First-principles data

| compound | space group | system | theory | result | expt. |
|---|---|---|---|---|---|
| siderite (CFeO$_3$) | - | AFM, alternating (0001) planes | rVV10 | N(E) within ~0.4 eV of E$_F$ 0.625 states/eV per atom; maximum local spin moment 3.292 Bohr magnetons | CFeO3 (calcite type, R-3c): ordered moment = 5 μB (for Fe, neutron diffraction) |
| C$_3$Nb$_2$Ta | P$\bar{6}$m2, #187 | +2.4% isotropic strain within the (0001) plane | DFT (PBE) | N(E) within ~0.4 eV of E$_F$ 0.439 states/eV per atom | - |